Relaxed structures from a DFT study of these cases:
- N on O's site with added H near the interface of amorphous Al2O3 on amorphous InGaZnO4
- N on O's site near the interface of amorphous Al2O3 on amorphous InGaZnO4

They can include metastable forms and reference structures, such as a clean host or a free molecule. Learned potentials proposed many of the starting structures, and made any amorphous part.

A periodic cell (Al52Ga20HIn20NO157Zn20, charge +3, net moment 1 μB), relaxed in r2SCAN:
271
Lattice="11 0 0 0 11 0 0 0 25.6374" pbc="T T T"
Ga 8.281 3.666 0.273
O 7.557 9.455 0.297
O 0.264 9.9 0.284
In 2.525 3.878 0.481
Zn 6.869 0.223 0.663
Zn 3.534 0.519 0.661
O 5.691 7.159 0.678
Ga 5.758 5.268 0.967
O 8.965 5.279 0.965
In 10.936 6.122 1.081
In 3.542 7.488 1.1
O 1.38 7.693 1.145
In 9.405 9.068 1.11
O 5.905 3.169 1.19
O 3.891 5.267 1.43
O 3.135 2.191 1.647
O 9.012 2.61 1.615
O 3.354 9.794 1.567
Zn 10.921 2.851 1.684
O 0.38 0.939 1.769
Zn 1.483 9.622 1.862
O 0.861 4.463 2.168
O 5.832 0.265 2.373
O 9.705 7.458 2.526
Ga 5.855 2.084 2.627
O 8.842 10.422 2.711
O 6.402 5.429 2.805
Zn 8.507 5.7 2.801
O 4.283 7.689 3.067
Ga 10.425 0.238 3.174
Zn 4.484 4.697 3.277
Ga 2.905 1.973 3.432
In 4.378 9.878 3.403
Zn 8.831 2.783 3.517
O 0.512 9.694 3.579
O 1.198 6.734 3.805
O 4.657 2.784 3.92
Ga 1.231 4.862 3.947
Ga 10.826 7.926 3.949
O 7.127 2.027 3.994
In 6.147 7.219 3.965
O 9.322 4.528 4.135
O 3.04 0.332 4.165
O 1.645 2.924 4.306
O 10.025 1.469 4.439
In 7.557 10.879 4.442
O 3.106 5.119 4.528
Zn 3.021 7.101 4.553
O 6.08 9.294 4.558
O 7.93 6.917 5
Zn 1.761 10.155 5.087
O 3.193 8.881 5.261
Ga 5.838 2.344 5.533
Zn 0.019 2.665 5.589
O 5.017 6.729 5.697
O 0.65 4.671 5.806
O 10.637 7.957 5.751
In 8.374 5.041 5.867
O 8.935 10.174 5.868
O 6.461 0.708 6.09
In 2.661 3.824 6.154
O 6.7 3.844 6.297
In 4.902 8.679 6.468
O 4.19 2.368 6.578
In 8.71 8.212 6.581
Zn 0.224 6.324 6.65
Zn 5.458 5.333 6.903
O 1.056 10.501 6.862
O 1.431 2.31 7.043
O 9.676 2.427 7.178
In 10.002 0.23 7.302
Zn 2.77 0.816 7.263
O 9.326 6.125 7.389
O 6.853 8.813 7.545
O 4.237 10.455 7.569
O 1.62 7.175 7.684
O 3.769 4.677 7.82
Ga 1.041 8.895 7.872
In 6.385 10.929 8.023
Ga 4.368 2.888 8.415
N 6.565 5.798 8.431
O 10.234 8.953 8.431
In 8.027 2.715 8.512
O 4.391 7.838 8.569
O 8.35 0.362 8.664
O 6.026 1.992 8.688
In 0.323 2.914 8.714
Zn 3.047 6.366 8.68
O 7.3 4.854 9.058
O 3.103 1.649 9.175
Ga 3.892 9.546 9.197
Zn 9.312 5.66 9.31
O 2.069 9.563 9.323
O 10.948 0.901 9.351
In 6.395 7.789 9.405
O 9.619 3.754 9.618
O 1.661 4.032 9.902
Zn 1.678 0.266 10.041
O 5.573 9.935 9.952
Ga 9.985 8.169 10.095
O 8.295 7.353 10.203
O 4.571 3.462 10.287
O 10.831 6.568 10.365
In 9.303 0.376 10.591
H 6.516 5.231 10.574
Zn 5.941 1.951 10.666
O 7.882 1.96 10.714
Ga 2.779 2.8 10.784
O 3.232 6.45 10.767
O 5.996 5.862 11.125
Ga 4.372 5.018 11.237
O 9.863 9.53 11.346
In 1.125 5.379 11.519
O 1.952 1.379 11.565
In 9.182 3.19 11.719
O 3.297 9.535 11.787
Ga 3.94 7.771 11.93
Zn 7.844 6.584 11.983
Zn 5.186 10.307 12.057
O 5.186 1.221 12.216
O 5.711 8.261 12.176
O 0.004 3.754 12.29
O 3.06 4.188 12.272
O 8.147 4.79 12.451
O 10.004 1.16 12.567
Ga 0.84 1.338 12.998
Ga 9.797 9.043 13.146
O 8.262 7.955 13.27
O 0.525 8.346 13.348
Ga 2.226 9.285 13.332
O 3.121 7.443 13.497
O 0.799 5.646 13.621
Ga 5.903 2.039 13.67
O 5.731 3.894 13.709
O 7.736 2.327 13.815
Ga 6.571 8.493 13.848
O 1.41 10.857 13.934
Al 7.665 4.189 14.04
Zn 3.836 4.265 14.024
O 6.262 10.287 14.038
Al 0.07 4.106 14.102
O 1.005 2.595 14.278
Al 0.668 7.069 14.583
O 9.499 10.056 14.624
In 9.188 1.131 14.796
O 9.404 3.994 14.807
O 7.339 5.672 15.015
O 3.077 9.345 15.076
Al 3.569 7.608 15.331
O 5.646 7.683 15.289
O 5.274 1.528 15.369
O 4.025 5.781 15.362
O 10.168 7.304 15.482
O 3.081 3.505 15.728
Al 1.909 10.523 15.686
Al 6.126 10.98 15.663
O 1.902 6.899 15.788
Al 5.73 5.829 15.865
O 0.659 4.337 16.021
Al 8.626 6.537 15.964
Al 1.295 2.56 16.065
Al 2.345 5.174 16.138
Al 9.805 9.03 16.081
O 7.758 0.375 16.232
O 2.226 1.102 16.302
O 10.457 1.971 16.335
O 8.156 8.274 16.341
O 0.444 9.713 16.381
Al 4.568 2.798 16.454
Al 9.714 3.638 16.652
O 5.704 4.163 16.686
O 5.491 9.809 16.805
Al 6.495 8.286 16.973
O 8.008 2.88 17.208
O 8.867 5.225 17.151
O 3.89 7.732 17.3
O 6.563 6.44 17.404
Al 7.221 4.417 17.598
O 2.685 10.236 17.671
Al 7.837 1.224 17.787
O 2.472 5.262 17.882
Al 4.144 9.373 17.861
O 4.226 2.027 17.961
O 1.464 2.65 18.035
Al 0.943 9.632 18.099
Al 2.572 1.116 18.164
Al 2.694 6.938 18.372
O 10.249 3.56 18.471
O 10.136 9.143 18.542
O 6.425 0.602 18.65
O 1.332 8.005 18.597
O 9.286 0.876 18.739
Al 10.836 1.861 18.73
Al 1.109 4.361 18.687
O 6.728 8.562 18.732
O 0.833 0.27 18.831
O 0.066 5.793 18.882
Al 9.405 5.094 19.235
Al 7.167 6.84 19.173
O 7.433 4.782 19.317
Al 10.651 7.484 19.301
O 8.902 6.879 19.359
Al 5.067 1.568 19.497
O 4.512 9.389 19.638
Al 9.436 10.354 19.652
Al 6.34 10.023 19.811
O 3.285 0.934 19.897
O 3.433 6.773 19.964
O 1.855 4.273 20.36
O 5.922 6.428 20.373
O 0.418 1.964 20.471
O 5.956 2.843 20.459
O 7.955 10.245 20.516
Al 0.95 0.23 20.731
Al 6.127 4.656 20.793
Al 4.814 7.802 20.757
O 5.521 0.395 20.89
O 9.757 4.724 20.944
O 2.039 9.784 20.851
O 0.078 7.502 21.024
Al 3.72 10.512 20.956
Al 2.931 5.506 21.084
O 10.415 10.403 21.077
Al 1.293 3.026 21.506
O 6.171 8.826 21.46
O 4.357 4.603 21.656
Al 6.571 1.687 21.817
Al 0.032 5.803 21.837
Al 1.643 8.194 21.787
O 3.591 8.257 22.031
Al 7.58 9.637 22.135
O 8.246 2.337 22.227
O 1.799 6.304 22.175
O 7.182 4.863 22.287
Al 8.862 4.182 22.388
O 0.977 0.503 22.534
O 2.679 2.481 22.53
O 0.411 3.991 22.649
O 3.838 10.941 22.769
Al 4.13 3.399 22.94
Al 10.591 10.252 22.873
O 6.977 0.117 23.017
O 9.043 9.081 22.986
O 5.588 2.412 23.134
O 9.762 5.938 23.111
Al 2.445 0.868 23.322
O 0.763 8.89 23.291
O 5.014 6.436 23.647
Al 6.577 5.765 23.686
Al 4.13 7.905 23.652
Al 5.331 10.819 23.73
Al 8.673 1.677 23.838
Al 9.26 7.469 23.768
O 9.985 0.514 24.198
O 9.301 3.501 24.189
O 7.564 7.165 24.21
Al 0.076 3.915 24.339
O 5.351 9.121 24.27
O 4.057 3.489 24.717
O 2.816 8.024 24.791
O 2.115 0.538 24.98
Al 5.701 2.616 25.021
Al 1.033 8.407 25.023
O 6.675 4.572 25.054
O 5.177 0.796 25.223
O 7.485 1.92 25.157
O 1.026 5.126 25.189
O 10.257 7.673 25.23
Al 6.545 8.215 25.218
O 0.563 2.575 25.388
Al 0.413 0.73 25.532

A periodic cell (Al52Ga20HIn20NO157Zn20, charge +3, net moment 1 μB), relaxed in r2SCAN:
271
Lattice="11 0 0 0 11 0 0 0 25.6374" pbc="T T T"
Ga 8.306 3.645 0.242
O 7.545 9.46 0.28
O 0.273 9.889 0.258
In 2.514 3.846 0.458
Zn 3.537 0.508 0.643
Zn 6.872 0.224 0.688
O 5.718 7.16 0.729
O 8.996 5.251 0.944
Ga 5.748 5.241 0.969
In 10.951 6.116 1.099
In 3.56 7.484 1.053
O 1.396 7.688 1.14
In 9.397 9.077 1.062
O 5.88 3.151 1.194
O 3.873 5.256 1.415
O 3.115 2.168 1.643
O 8.984 2.594 1.621
O 3.35 9.784 1.565
O 0.36 0.911 1.745
Zn 10.895 2.823 1.66
Zn 1.465 9.623 1.851
O 0.849 4.418 2.17
O 5.838 0.265 2.42
O 9.593 7.47 2.482
Ga 5.848 2.098 2.65
O 8.802 10.412 2.7
O 6.372 5.407 2.81
Zn 8.467 5.669 2.753
Ga 10.389 0.224 3.15
O 4.215 7.649 3.069
Zn 4.369 4.69 3.258
Ga 2.889 1.962 3.428
In 4.348 9.884 3.405
Zn 8.812 2.774 3.523
O 0.465 9.659 3.564
O 0.971 6.67 3.697
O 4.62 2.803 3.916
In 6.12 7.214 3.91
Ga 10.649 7.94 3.935
O 7.104 2.029 4.034
Ga 1.102 4.816 3.97
O 9.303 4.538 4.112
O 2.98 0.31 4.151
O 1.678 2.959 4.327
Zn 2.685 7.248 4.265
O 10.042 1.479 4.4
In 7.485 10.847 4.442
O 3.087 5.267 4.6
O 5.996 9.235 4.567
O 7.836 6.895 5.018
Zn 1.696 10.16 5.096
O 3.124 8.831 5.234
H 4.2 6.16 5.441
Ga 5.803 2.312 5.565
Zn 10.98 2.604 5.637
O 10.528 7.91 5.725
O 0.579 4.645 5.816
O 5.041 6.575 5.772
In 8.34 5.019 5.852
O 8.868 10.15 5.854
O 6.345 0.633 6.081
In 2.602 3.809 6.168
O 6.689 3.805 6.324
In 4.751 8.656 6.539
O 4.156 2.369 6.571
In 8.624 8.192 6.61
Zn 0.119 6.296 6.677
O 0.964 10.467 6.845
O 1.391 2.271 7.045
Zn 5.454 5.156 7.102
O 9.618 2.374 7.176
In 9.911 0.182 7.34
Zn 2.696 0.762 7.327
O 9.236 6.097 7.4
O 6.73 8.738 7.5
O 1.549 7.173 7.611
O 4.108 10.396 7.661
O 3.671 4.656 7.811
Ga 0.943 8.872 7.877
In 6.28 10.888 8.059
Ga 4.313 2.843 8.422
O 10.118 8.919 8.4
In 7.991 2.677 8.554
N 6.462 5.687 8.618
O 4.278 7.788 8.555
O 8.263 0.317 8.693
O 5.978 1.961 8.701
In 0.284 2.876 8.735
Zn 2.876 6.339 8.729
O 3.057 1.644 9.185
O 7.308 4.808 9.153
O 10.869 0.865 9.338
O 1.928 9.548 9.319
Zn 9.229 5.631 9.36
In 6.309 7.726 9.403
Ga 3.768 9.438 9.373
O 9.591 3.716 9.615
O 1.61 3.995 9.892
O 5.566 9.841 9.896
Zn 1.604 0.265 10.027
Ga 9.884 8.153 10.098
O 4.564 3.499 10.24
O 8.198 7.356 10.228
O 10.755 6.561 10.31
In 9.251 0.358 10.635
O 7.858 1.956 10.744
Zn 5.93 2.096 10.722
O 2.977 6.391 10.71
Ga 2.75 2.819 10.809
Ga 4.283 5.085 11.113
O 5.557 6.361 11.342
O 9.849 9.508 11.354
O 1.938 1.362 11.536
In 1.12 5.442 11.488
O 3.422 9.363 11.554
In 9.144 3.225 11.737
Zn 5.25 10.37 11.916
Zn 7.607 6.589 11.992
Ga 4.302 7.669 11.971
O 5.226 1.22 12.243
O 3.099 4.143 12.244
O 10.957 3.838 12.274
O 8.014 4.793 12.431
O 5.87 8.622 12.376
O 10.02 1.155 12.545
Ga 0.846 1.293 12.979
Ga 9.853 8.971 13.151
Ga 2.346 9.197 13.196
O 8.333 7.878 13.327
O 0.606 8.306 13.297
O 3.269 7.459 13.436
O 0.908 5.633 13.629
Ga 6.006 1.913 13.744
O 7.83 2.314 13.841
O 5.789 3.779 13.807
O 1.52 10.794 13.807
Zn 3.922 4.237 13.968
Ga 6.757 8.675 13.986
Al 0.1 4.122 14.078
Al 7.655 4.18 14.054
O 0.993 2.574 14.24
O 6.564 10.473 14.224
Al 0.736 7.066 14.572
O 9.585 10.018 14.627
In 9.227 1.075 14.813
O 9.435 4.084 14.802
O 7.357 5.656 15.049
O 3.166 9.348 15.003
O 4.094 5.787 15.315
Al 3.664 7.624 15.29
O 5.721 7.728 15.317
O 5.379 1.538 15.477
O 10.252 7.308 15.491
Al 1.973 10.512 15.569
O 3.126 3.501 15.692
Al 6.269 0.042 15.844
O 1.99 6.92 15.755
Al 5.768 5.859 15.887
Al 8.702 6.524 15.902
Al 1.331 2.558 16.027
O 0.712 4.338 15.999
Al 2.409 5.179 16.085
Al 9.875 9.026 16.124
O 2.241 1.079 16.25
O 10.487 1.994 16.325
O 8.211 8.256 16.323
O 0.54 9.711 16.33
O 7.922 0.371 16.375
Al 4.618 2.84 16.458
Al 9.757 3.668 16.633
O 5.722 4.207 16.741
O 5.571 9.816 16.868
Al 6.562 8.279 16.994
O 8.051 2.936 17.224
O 8.926 5.265 17.162
O 3.943 7.739 17.29
O 6.598 6.45 17.444
Al 7.26 4.479 17.602
O 2.762 10.257 17.674
O 2.521 5.269 17.839
Al 7.922 1.304 17.861
Al 4.197 9.37 17.863
O 4.248 2.049 17.953
O 1.516 2.645 18.007
Al 1.025 9.655 18.043
Al 2.62 1.115 18.123
Al 2.733 6.943 18.336
O 10.318 3.582 18.456
O 10.17 9.164 18.45
Al 1.163 4.369 18.646
O 1.38 8.029 18.576
O 6.474 0.655 18.655
Al 10.904 1.88 18.72
O 0.88 0.269 18.811
O 9.351 0.93 18.808
O 6.803 8.574 18.755
O 0.132 5.811 18.874
Al 9.465 5.115 19.212
Al 7.228 6.852 19.194
O 7.484 4.809 19.333
Al 10.707 7.503 19.27
O 8.965 6.9 19.368
Al 5.09 1.596 19.483
O 4.569 9.4 19.642
Al 9.487 10.356 19.619
Al 6.391 10.046 19.8
O 3.327 0.945 19.886
O 3.475 6.779 19.935
O 1.906 4.275 20.333
O 5.972 6.451 20.395
O 0.478 1.959 20.461
O 5.972 2.872 20.456
O 8.008 10.258 20.507
Al 0.999 0.224 20.709
Al 4.854 7.82 20.741
Al 6.167 4.678 20.789
O 5.566 0.416 20.887
O 9.796 4.727 20.928
O 2.101 9.788 20.852
Al 3.77 10.535 20.94
O 0.123 7.516 21
O 10.474 10.366 21.042
Al 2.968 5.518 21.058
Al 1.337 3.04 21.485
O 6.202 8.852 21.478
O 4.39 4.63 21.672
Al 6.587 1.714 21.797
Al 0.063 5.813 21.809
Al 1.684 8.193 21.767
O 3.628 8.223 22.024
Al 7.624 9.65 22.123
O 8.264 2.339 22.203
O 1.829 6.3 22.155
O 7.214 4.863 22.294
Al 8.895 4.176 22.366
O 1.003 0.487 22.522
O 2.711 2.476 22.517
O 0.446 3.988 22.636
Al 10.627 10.236 22.842
O 3.879 10.94 22.763
Al 4.153 3.404 22.932
O 7.033 0.131 23.032
O 9.076 9.072 22.974
O 5.61 2.412 23.135
O 9.798 5.936 23.095
Al 2.473 0.86 23.302
O 0.792 8.875 23.276
Al 4.153 7.899 23.644
Al 6.608 5.752 23.698
O 5.049 6.437 23.728
Al 5.37 10.814 23.725
Al 8.652 1.63 23.805
Al 9.285 7.46 23.756
O 9.995 0.501 24.173
O 9.313 3.49 24.168
O 7.595 7.152 24.225
Al 0.083 3.917 24.32
O 5.361 9.117 24.275
O 4.067 3.479 24.714
O 2.829 8.019 24.773
O 2.127 0.536 24.962
Al 5.71 2.605 25.02
Al 1.042 8.392 25.004
O 6.688 4.559 25.068
O 5.194 0.782 25.229
O 7.495 1.916 25.152
O 1.029 5.119 25.195
O 10.277 7.659 25.223
Al 6.549 8.194 25.215
O 0.567 2.569 25.375
Al 0.416 0.72 25.497

A periodic cell (Al52Ga20HIn20NO157Zn20, charge +3, net moment 1 μB), relaxed in r2SCAN:
271
Lattice="11 0 0 0 11 0 0 0 25.6374" pbc="T T T"
Ga 8.298 3.651 0.263
O 7.563 9.451 0.276
O 0.277 9.886 0.265
In 2.53 3.858 0.467
Zn 3.544 0.503 0.645
Zn 6.894 0.216 0.689
O 5.705 7.15 0.693
Ga 5.764 5.253 0.969
O 8.969 5.263 0.968
In 10.935 6.109 1.071
In 3.546 7.464 1.091
O 1.385 7.677 1.142
In 9.409 9.061 1.086
O 5.907 3.148 1.193
O 3.892 5.248 1.415
O 3.14 2.169 1.639
O 9.015 2.589 1.611
O 3.357 9.781 1.559
Zn 10.924 2.831 1.669
O 0.376 0.919 1.753
Zn 1.481 9.607 1.854
O 0.858 4.445 2.149
O 5.862 0.251 2.418
O 9.679 7.453 2.503
Ga 5.846 2.082 2.641
O 8.81 10.422 2.675
O 6.383 5.407 2.814
Zn 8.487 5.703 2.797
Ga 10.396 0.224 3.146
O 4.243 7.655 3.074
Zn 4.456 4.68 3.267
Ga 2.89 1.951 3.42
In 4.345 9.851 3.406
Zn 8.821 2.761 3.507
O 0.48 9.677 3.553
O 1.132 6.706 3.812
O 4.633 2.771 3.924
Ga 1.197 4.832 3.933
Ga 10.779 7.924 3.935
O 7.109 2.042 4.023
In 6.095 7.18 3.997
O 9.307 4.511 4.12
O 3.012 0.31 4.159
O 1.625 2.902 4.285
O 10.008 1.44 4.428
In 7.479 10.861 4.407
O 3.071 5.108 4.51
Zn 2.957 7.08 4.531
O 6.024 9.26 4.564
O 7.9 6.873 4.983
Zn 1.709 10.16 5.078
O 3.12 8.854 5.242
Ga 5.812 2.331 5.554
Zn 10.997 2.636 5.571
O 5.001 6.696 5.75
O 10.562 7.949 5.734
O 0.62 4.632 5.793
In 8.334 4.989 5.846
O 8.855 10.15 5.827
O 6.393 0.673 6.093
In 2.638 3.801 6.135
O 6.668 3.825 6.357
In 4.793 8.662 6.481
O 4.166 2.356 6.579
Zn 0.158 6.296 6.577
In 8.627 8.197 6.554
O 0.933 10.469 6.819
O 1.412 2.259 7.005
Zn 5.425 5.319 6.994
O 9.628 2.419 7.144
In 9.906 0.234 7.247
Zn 2.747 0.795 7.261
O 9.271 6.09 7.368
O 6.766 8.775 7.517
O 4.12 10.411 7.617
O 1.481 7.148 7.68
O 3.696 4.661 7.809
Ga 0.911 8.874 7.823
In 6.288 10.908 8.043
Ga 4.333 2.887 8.414
O 10.093 8.885 8.407
In 7.986 2.669 8.523
O 4.23 7.791 8.535
N 6.524 5.737 8.568
O 8.285 0.348 8.658
O 5.981 1.981 8.719
In 0.324 2.845 8.69
Zn 2.87 6.311 8.701
O 7.394 4.896 9.123
O 3.061 1.676 9.176
Zn 9.411 5.488 9.207
O 10.893 0.849 9.294
In 6.21 7.731 9.32
O 1.905 9.546 9.287
Ga 3.736 9.462 9.277
O 9.614 3.626 9.616
O 1.59 4.01 9.89
O 5.505 9.856 9.876
Zn 1.627 0.271 10
Ga 9.924 8.18 10.093
O 4.566 3.525 10.253
O 10.55 6.514 10.405
O 8.007 7.818 10.489
In 9.29 0.379 10.59
O 7.849 1.935 10.746
Zn 5.928 2.113 10.735
O 2.943 6.401 10.712
Ga 2.748 2.821 10.791
Ga 4.245 5.097 11.132
H 7.803 8.518 11.137
O 5.53 6.369 11.368
O 9.875 9.523 11.361
O 1.931 1.365 11.523
In 1.102 5.421 11.502
O 3.359 9.381 11.581
In 9.135 3.186 11.749
Zn 5.14 10.4 11.866
Ga 4.258 7.7 11.963
Zn 7.455 6.497 12.143
O 5.191 1.236 12.243
O 10.936 3.834 12.282
O 3.069 4.143 12.253
O 7.982 4.739 12.441
O 5.832 8.672 12.367
O 10.023 1.149 12.526
Ga 0.847 1.291 12.973
Ga 9.847 8.978 13.17
Ga 2.321 9.2 13.214
O 8.27 7.93 13.278
O 0.586 8.298 13.301
O 3.253 7.451 13.438
O 0.868 5.636 13.627
Ga 5.998 1.858 13.762
O 7.82 2.277 13.847
O 5.781 3.739 13.83
O 1.497 10.796 13.823
Zn 3.919 4.21 13.972
Ga 6.703 8.727 13.993
Al 0.083 4.113 14.087
Al 7.64 4.134 14.078
O 0.985 2.569 14.24
O 6.541 10.519 14.251
Al 0.71 7.062 14.582
O 9.566 10.014 14.641
In 9.225 1.069 14.834
O 9.416 4.046 14.805
O 7.348 5.661 15.018
O 3.149 9.342 15.006
O 4.085 5.781 15.313
Al 3.648 7.617 15.29
O 5.704 7.732 15.307
O 5.371 1.538 15.509
O 10.22 7.311 15.487
Al 1.967 10.512 15.584
O 3.116 3.499 15.697
O 1.974 6.911 15.752
Al 6.264 0.053 15.892
Al 5.761 5.855 15.879
Al 8.67 6.53 15.919
Al 1.326 2.555 16.03
O 0.7 4.335 15.99
Al 2.4 5.175 16.087
Al 9.857 9.031 16.154
O 2.241 1.081 16.256
O 10.485 1.986 16.334
O 8.188 8.264 16.321
O 0.529 9.707 16.331
O 7.93 0.356 16.398
Al 4.607 2.844 16.473
Al 9.748 3.658 16.64
O 5.719 4.208 16.739
O 5.552 9.805 16.873
Al 6.544 8.276 16.998
O 8.041 2.925 17.226
O 8.911 5.255 17.151
O 3.931 7.73 17.291
O 6.6 6.448 17.427
Al 7.253 4.468 17.608
O 2.752 10.252 17.667
O 2.512 5.264 17.84
Al 7.917 1.3 17.879
Al 4.182 9.359 17.873
O 4.236 2.061 17.97
O 1.507 2.645 18.008
Al 1.018 9.653 18.044
Al 2.614 1.115 18.132
Al 2.724 6.936 18.346
O 10.154 9.162 18.436
O 10.306 3.578 18.457
O 6.457 0.646 18.643
O 1.37 8.025 18.571
Al 10.898 1.877 18.726
Al 1.156 4.366 18.653
O 0.873 0.267 18.809
O 9.346 0.93 18.821
O 6.792 8.563 18.755
O 0.121 5.807 18.861
Al 9.458 5.111 19.218
Al 7.22 6.845 19.196
O 7.481 4.808 19.331
Al 10.701 7.497 19.27
O 8.958 6.897 19.36
Al 5.085 1.589 19.493
O 4.557 9.387 19.644
Al 9.482 10.351 19.624
Al 6.38 10.03 19.808
O 3.317 0.935 19.889
O 3.462 6.775 19.944
O 1.895 4.273 20.336
O 5.959 6.437 20.387
O 0.477 1.956 20.46
O 5.985 2.857 20.458
O 8.001 10.254 20.504
Al 0.999 0.219 20.71
Al 6.16 4.665 20.797
Al 4.847 7.808 20.754
O 2.094 9.779 20.846
O 5.558 0.406 20.881
O 9.795 4.727 20.927
Al 3.764 10.524 20.948
O 0.124 7.509 20.996
O 10.473 10.36 21.041
Al 2.963 5.51 21.067
Al 1.332 3.034 21.49
O 6.204 8.839 21.463
O 4.385 4.609 21.658
Al 6.596 1.696 21.811
Al 0.062 5.809 21.816
Al 1.683 8.19 21.774
O 3.623 8.229 22.032
Al 7.617 9.646 22.125
O 8.273 2.337 22.216
O 1.826 6.295 22.162
O 7.214 4.86 22.291
Al 8.899 4.182 22.374
O 1.005 0.485 22.518
O 2.707 2.475 22.521
O 0.434 3.982 22.634
Al 10.627 10.237 22.848
O 3.875 10.939 22.763
Al 4.155 3.398 22.937
O 7.011 0.119 23.017
O 9.074 9.075 22.97
O 5.613 2.409 23.134
O 9.788 5.939 23.089
Al 2.471 0.859 23.307
O 0.791 8.874 23.279
Al 6.603 5.75 23.694
O 5.04 6.42 23.675
Al 4.149 7.887 23.655
Al 5.364 10.807 23.731
Al 8.686 1.662 23.825
Al 9.277 7.463 23.755
O 10.008 0.505 24.175
O 9.321 3.497 24.181
O 7.587 7.154 24.213
Al 0.097 3.903 24.324
O 5.363 9.108 24.268
O 4.072 3.471 24.715
O 2.83 8.005 24.788
O 2.131 0.525 24.963
Al 5.718 2.602 25.022
Al 1.046 8.389 25.012
O 6.688 4.557 25.061
O 5.203 0.778 25.231
O 7.505 1.913 25.152
O 1.035 5.117 25.18
O 10.272 7.659 25.218
Al 6.554 8.198 25.217
O 0.583 2.562 25.377
Al 0.427 0.715 25.512
